Simulation summary

crystal  symmetry  case  functional  result
Au2RuO5  Imma  -  DFT-r2SCAN  theoretical density 8.24 g/cm³; formation energy with respect to competing phases 37 meV atom⁻¹; E_coh 3.92 eV/atom; DOS(E_F) 0.07 per eV per atom
cubic YPtAuCd  #216  -  r2SCAN+rVV10  theoretical density 12.53 g/cm³; E_coh 4.69 eV/atom; DOS(E_F) 0.431 per eV per atom
CoSnF7  P-1  -  r2SCAN+U+rVV10  theoretical density 4.32 g/cm³; formation energy with respect to competing phases 22 meV atom⁻¹
tetragonal SrPdBi2  #129  without spin polarization  DFT-r2SCAN  theoretical density 8.78 g/cm³; E_coh 3.25 eV/atom; DOS(E_F) 0.546 per eV per atom
orthorhombic Ti3B2  #58  -  DFT-r2SCAN  theoretical density 4.56 g/cm³; formation energy with respect to competing phases 18 meV atom⁻¹; E_coh 5.98 eV/atom; DOS(E_F) 0.52 per eV per atom
trigonal GaTiAsO6  #150  -  r2SCAN+rVV10  theoretical density 5.51 g/cm³; formation energy with respect to competing phases -15 meV atom⁻¹; E_coh 5.40 eV/atom
Ni2Ir2S5  Cm  -  r2SCAN+rVV10  theoretical density 7.59 g/cm³; formation energy with respect to competing phases 9 meV atom⁻¹; E_coh 4.99 eV/atom; DOS(E_F) 0.36 per eV per atom
monoclinic Ti13Mn5Cu6O4  #12  -  DFT-r2SCAN  theoretical density 6.12 g/cm³; formation energy with respect to competing phases 17 meV atom⁻¹; E_coh 4.92 eV/atom; DOS(E_F) 0.59 per eV per atom